Calculated properties

Calculations on the nearest metal to an H on metal at an O vacancy holding two H (charge +2) in amorphous indium-zinc oxide (1:3 In:Zn) with HSE06 ΔSCF on r2SCAN geometries (remark: not checked against measurements; a learned potential made the glass) yield a 1-standard-deviation spread of the Zn 2p XPS chemical shift over the 5 sites at which that atom is zinc of 0.29 eV.
With LAK ΔSCF on r2SCAN geometries, we obtain for the nearest metal to an H on metal at an O vacancy holding one H (charge -1; with two electrons trapped on metals) in amorphous indium gallium zinc oxide with an atomic ratio of In:Ga:Zn = 1:3:2 (remark: not checked against measurements; a learned potential made the glass; some sites may ionize in a larger cell; some sites aren't minima in HSE06; some sites include a lasting rearrangement of the glass; most sites are probably less stable than at charge +1) a 1-standard-deviation spread of the Zn 2p XPS chemical shift over the 9 sites at which that atom is zinc of 0.26 eV.
With LAK ΔSCF on r2SCAN geometries, we obtain for a metal with a share of the trapped electrons at interstitial H (charge -1; with two electrons trapped on metals) in amorphous indium gallium zinc oxide with an atomic ratio of In:Ga:Zn = 1:1:2 (remark: not checked against measurements; a learned potential made the glass; some sites may ionize in a larger cell; most sites include a lasting rearrangement of the glass; most sites are probably less stable than at charge +1) a 1-standard-deviation spread of the Zn 2p XPS chemical shift over the 11 sites at which that atom is zinc of 0.30 eV.
Calculations on a metal with a share of the trapped electrons at interstitial H (charge -1; with two electrons trapped on metals) in amorphous indium-zinc oxide (2:1 In:Zn) with LAK ΔSCF on r2SCAN geometries (remark: not checked against measurements; a learned potential made the glass; most sites may ionize in a larger cell; some sites aren't minima in HSE06; some sites include a lasting rearrangement of the glass; most sites are probably less stable than at charge +1) yield a 1-standard-deviation spread of the Zn 2p XPS chemical shift over the 6 sites at which that atom is zinc of 0.28 eV.
Calculations on a metal with a share of the trapped electrons at interstitial H (charge -1; with two electrons trapped on metals) in amorphous indium gallium zinc oxide with an atomic ratio of In:Ga:Zn = 2:1:3 with r2SCAN ΔSCF (remark: not checked against measurements; a learned potential made the glass; most sites may ionize in a larger cell; some sites include a lasting rearrangement of the glass; most sites are probably less stable than at charge +1) yield a 1-standard-deviation spread of the Zn 2p XPS chemical shift over the 12 sites at which that atom is zinc of 0.24 eV.